First-principles data

Rh3Cu4 (I4/mmm), (110)-oriented surface, 5.7 Å film
functional: PBEsol
electronic DOS in a window of about ±0.2 eV centered on the Fermi energy: 1.463 states/eV per atom

RuRh2Pd (P4/mmm), (110)-oriented surface, 7.6 Å film
functional: optB88-vdW
electronic DOS in a window of about ±0.2 eV centered on the Fermi energy: 1.357 states/eV per atom

ZrCoBC, (100)-oriented film, about 10 Å thick (on the ordered crystal's own axes), with Mn for the outermost Co
functional: PBEsol
electronic DOS in a window of about ±0.2 eV centered on the Fermi energy: 0.503 states/eV per atom
DOS spin polarization near EF: -34.69 %
maximum site-projected spin moment: 2.742 Bohr magnetons

YPd2Si2, (100)-oriented film, about 8 Å thick
functional: HSEsol
remark: doubtful
electronic DOS in a window of about ±0.2 eV centered on the Fermi energy: 0.441 states/eV per atom

CrFe3Ir4 (I4/mmm), (100)-oriented surface, 5.6 Å film
functional: PBEsol
remark: doubtful
electronic DOS in a window of about ±0.2 eV centered on the Fermi energy: 1.202 states/eV per atom
DOS spin polarization near EF: -0.23 %
maximum site-projected spin moment: 2.761 Bohr magnetons

V8Ir (I4/mmm), (110) surface, 12.6 Å film
functional: HISS
electronic DOS in a window of about ±0.2 eV centered on the Fermi energy: 0.724 states/eV per atom

Sc2Ru3In (Cmmm), (100) surface, 4.4 Å film
functional: PBEsol
electronic DOS in a window of about ±0.2 eV centered on the Fermi energy: 1.368 states/eV per atom

HfPd2Au (P4/mmm), (110) surface, 12.1 Å film
functional: HSE12s
electronic DOS in a window of about ±0.2 eV centered on the Fermi energy: 0.345 states/eV per atom